DFT results

- RuPdGe2 (P21): PBE minimum nearest-neighbour distance 2.471 Å